First-principles data

We ran DFT (r2SCAN) on the (111) surface of Rh3Sn (Pm-3m) (6.8 Å film) and found that its average nearest-neighbour interatomic distance is 2.692 Å, its distance between the top and bottom atomic planes of the slab is 4.675 Å and its shortest interatomic distance is 2.673 Å. When a (001)-oriented surface of Ta₂Ru (I4/mmm) (thickness t = 4.8 Å) is calculated with DFT (PBEsol), the density of states N(E) averaged over approximately EF ± 0.2 eV is 1.167 states/eV per atom.